DFT results

formula; symmetry; functional; remark; result
NaAsO₂NH; R3̄; r²SCAN; -; "crystal elongation from the Wulff construction 1.33; degree of flatness of the equilibrium particle shape 1; weighted surface energy of the Wulff shape 0.35 J/m^2; formation energy at a particle size of 5 nm -0.978 eV atom⁻¹; sphericity of the Wulff shape 0.912"
SrLaCuSe₃; Pnma; r²SCAN; -; "crystal elongation from the Wulff construction 1.16; degree of flatness of the equilibrium particle shape 1.02; largest {hkl} Wulff area fraction 44 %; weighted surface energy of the Wulff shape 0.477 J/m^2; formation energy at a particle size of 5 nm -1.719 eV atom⁻¹; sphericity of the Wulff shape 0.88"
Y₁₀Ge₃Bi₃; P6̄2m; r²SCAN+rVV10; -; "crystal elongation from the Wulff construction 1; degree of flatness of the equilibrium particle shape 1.118; largest {hkl} Wulff area fraction 37 %; weighted surface energy of the Wulff shape 1.12 J/m^2; formation energy at a particle size of 5 nm -0.653 eV atom⁻¹; sphericity of the Wulff shape 0.96"
Sn₅Te₆; R3̄m; r²SCAN+rVV10; -; "crystal elongation from the Wulff construction 1; degree of flatness of the equilibrium particle shape 2.19; largest {hkl} Wulff area fraction 46 %; weighted surface energy of the Wulff shape 0.285 J/m^2; formation energy at a particle size of 5 nm -0.183 eV atom⁻¹; sphericity of the Wulff shape 0.81"
Sc₅SnTe₅; C2/m; r²SCAN+rVV10; -; "crystal elongation from the Wulff construction 1.07; degree of flatness of the equilibrium particle shape 1.08; largest {hkl} Wulff area fraction 34 %; weighted surface energy of the Wulff shape 0.60 J/m^2; formation energy at a particle size of 5 nm -1.145 eV atom⁻¹; sphericity of the Wulff shape 0.83"
Nd₄RuAl; F4̄3m; r²SCAN+rVV10; -; "crystal elongation from the Wulff construction 1; degree of flatness of the equilibrium particle shape 1; weighted surface energy of the Wulff shape 1.22 J/m^2; formation energy at a particle size of 5 nm -0.041 eV atom⁻¹; sphericity of the Wulff shape 0.98; proportion of the equilibrium crystal habit covered by {100} faces 6 %"
Ni₃Ir; Pnma; r²SCAN; -; "crystal elongation from the Wulff construction 1.01; degree of flatness of the equilibrium particle shape 1; largest {hkl} Wulff area fraction 22 %; weighted surface energy of the Wulff shape 2.40 J/m^2; formation energy at a particle size of 5 nm 0.226 eV atom⁻¹; sphericity of the Wulff shape 0.95"
Sc₃Se; Cmcm; r²SCAN+rVV10; -; "crystal elongation from the Wulff construction 1.05; degree of flatness of the equilibrium particle shape 1.147; largest {hkl} Wulff area fraction 26 %; weighted surface energy of the Wulff shape 1.27 J/m^2; formation energy at a particle size of 5 nm -0.704 eV atom⁻¹; sphericity of the Wulff shape 0.95"
Ruddlesden-Popper barium orthoplumbate; I4/mmm; r²SCAN; -; "crystal elongation from the Wulff construction 1; degree of flatness of the equilibrium particle shape 1.1; largest {hkl} Wulff area fraction 34 %; weighted surface energy of the Wulff shape 0.74 J/m^2; formation energy at a particle size of 5 nm -2.106 eV atom⁻¹; sphericity of the Wulff shape 0.90"
AcIr₂; Fd3̄m; r²SCAN; -; "crystal elongation from the Wulff construction 1; degree of flatness of the equilibrium particle shape 1; weighted surface energy of the Wulff shape 1.487 J/m^2; formation energy at a particle size of 5 nm -0.389 eV atom⁻¹; sphericity of the Wulff shape 0.98"
BiSbTe; Pnma; r²SCAN+rVV10; -; "crystal elongation from the Wulff construction 1.21; degree of flatness of the equilibrium particle shape 1.3; largest {hkl} Wulff area fraction 39 %; weighted surface energy of the Wulff shape 0.437 J/m^2; formation energy at a particle size of 5 nm 0.028 eV atom⁻¹; sphericity of the Wulff shape 0.92"
lanthanum copper oxytelluride; P4/nmm; r²SCAN+rVV10; -; "crystal elongation from the Wulff construction 1; degree of flatness of the equilibrium particle shape 1.24; largest {hkl} Wulff area fraction 92 %; weighted surface energy of the Wulff shape 0.66 J/m^2; formation energy at a particle size of 5 nm -1.995 eV atom⁻¹; sphericity of the Wulff shape 0.86"
HfTaMn; Imma; r²SCAN; -; "crystal elongation from the Wulff construction 1.01; degree of flatness of the equilibrium particle shape 1.02; weighted surface energy of the Wulff shape 2.324 J/m^2; formation energy at a particle size of 5 nm 0.249 eV atom⁻¹; sphericity of the Wulff shape 0.97"
niobium indium carbide MAX phase; -; r²SCAN; -; "crystal elongation from the Wulff construction 1.1; degree of flatness of the equilibrium particle shape 1; largest {hkl} Wulff area fraction 43 %; weighted surface energy of the Wulff shape 1.94 J/m^2; formation energy at a particle size of 5 nm -0.277 eV atom⁻¹; sphericity of the Wulff shape 0.93"
α2-Ti₃Ga; -; r²SCAN+rVV10; -; "crystal elongation from the Wulff construction 1.04; degree of flatness of the equilibrium particle shape 1; largest {hkl} Wulff area fraction 49 %; weighted surface energy of the Wulff shape 2.316 J/m^2; formation energy at a particle size of 5 nm -0.068 eV atom⁻¹; sphericity of the Wulff shape 0.97"
Cu2HgGeTe3S; Cm; r²SCAN+rVV10; -; "crystal elongation from the Wulff construction 1.01; degree of flatness of the equilibrium particle shape 1.081; largest {hkl} Wulff area fraction 13 %; weighted surface energy of the Wulff shape 0.49 J/m^2; formation energy at a particle size of 5 nm -0.069 eV atom⁻¹; sphericity of the Wulff shape 0.97"
Zr₄N₃; C2/m; r²SCAN; -; "crystal elongation from the Wulff construction 1; degree of flatness of the equilibrium particle shape 1.03; largest {hkl} Wulff area fraction 63.1 %; weighted surface energy of the Wulff shape 1.67 J/m^2; formation energy at a particle size of 5 nm -1.497 eV atom⁻¹; sphericity of the Wulff shape 0.83"
Sc₂Mo₃Si₄; Pnma; r²SCAN; -; "crystal elongation from the Wulff construction 1.01; degree of flatness of the equilibrium particle shape 1.023; largest {hkl} Wulff area fraction 15 %; weighted surface energy of the Wulff shape 2.15 J/m^2; formation energy at a particle size of 5 nm -0.484 eV atom⁻¹; sphericity of the Wulff shape 0.96"
In7Te10; R32; r²SCAN+rVV10; with most of the surface rearranged; "crystal elongation from the Wulff construction 1.65; degree of flatness of the equilibrium particle shape 1; weighted surface energy of the Wulff shape 0.37 J/m^2; formation energy at a particle size of 5 nm -0.314 eV atom⁻¹"
BaScO3; Pm-3m; r²SCAN; with most of the surface rearranged; "crystal elongation from the Wulff construction 1; degree of flatness of the equilibrium particle shape 1; weighted surface energy of the Wulff shape 0.805 J/m^2; formation energy at a particle size of 5 nm -2.955 eV atom⁻¹; sphericity of the Wulff shape 0.96"
TiNbN₂; P4/mmm; r²SCAN; -; "crystal elongation from the Wulff construction 1.1; degree of flatness of the equilibrium particle shape 1; largest {hkl} Wulff area fraction 69 %; weighted surface energy of the Wulff shape 1.351 J/m^2; formation energy at a particle size of 5 nm -1.394 eV atom⁻¹; sphericity of the Wulff shape 0.81"
gadolinium(III) nitride; Fm3̄m; r²SCAN+rVV10; -; "crystal elongation from the Wulff construction 1; degree of flatness of the equilibrium particle shape 1; largest {hkl} Wulff area fraction 100 %; weighted surface energy of the Wulff shape 1.233 J/m^2; formation energy at a particle size of 5 nm -1.688 eV atom⁻¹; sphericity of the Wulff shape 0.81"
alpha-trizinc divanadate; -; r²SCAN; -; "crystal elongation from the Wulff construction 1.078; degree of flatness of the equilibrium particle shape 1.11; largest {hkl} Wulff area fraction 41 %; weighted surface energy of the Wulff shape 0.72 J/m^2; formation energy at a particle size of 5 nm -2.087 eV atom⁻¹; sphericity of the Wulff shape 0.93"
Zr6N5; C2/m; r²SCAN; -; "crystal elongation from the Wulff construction 1.02; degree of flatness of the equilibrium particle shape 1; largest {hkl} Wulff area fraction 66.5 %; weighted surface energy of the Wulff shape 1.58 J/m^2; formation energy at a particle size of 5 nm -1.604 eV atom⁻¹; sphericity of the Wulff shape 0.81"